{"formula": "4H-SiC, doped with 10^17.5 cm⁻³ Al, grown at 1950 °C with anion share 0.5 and 10^−1 bar of hydrogen", "xc": "r²SCAN", "remark": "hydrogen from H2 or its compound with the anion, whichever gives it the lower chemical potential", "log10 of the holes per cm³": 17.09, "log10 of the compensating charge per cm³": 13.42, "supersaturation [eV]": -1.90}
{"formula": "Ti2Ni2In", "sg": "P4/mbm", "xc": "r²SCAN", "density [g/cm³]": 7.39, "energy above competing phases [meV/atom]": 5, "cohesive energy [eV/atom]": 4.65, "states at Fermi level [per eV per atom]": 0.53}